First-principles data

Q: What does r2SCAN ΔSCF give for a-In-Ga-O (cation ratio In:Ga = 1:2) (defect-free) (remark: such values missed their lab check; a learned potential made the glass)?
A: The change in the mean binding-energy difference O 1s minus Ga 2p relative to crystalline β-Ga₂O₃, mean over 8 quenched samples is -0.24 eV, the Δ⟨BE(O 1s) − BE(Ga 2p)⟩ vs. crystalline β-Ga₂O₃, lowest of 8 quenched samples is -0.31 eV, the shift of the mean BE(O 1s) − BE(Ga 2p) versus crystalline β-Ga₂O₃, maximum over 8 quenched samples is -0.13 eV, the 1σ dispersion over 8 quenched configurations of the change in the site-averaged BE difference, O 1s minus Ga 2p is 0.08 eV, the shift of the mean BE(O 1s) − BE(In 3d) versus crystalline In₂O₃, averaged over 8 quenched samples is 0.20 eV and the Δ⟨BE(O 1s) − BE(In 3d)⟩ vs crystalline In₂O₃, min over 8 quenched samples is 0.08 eV.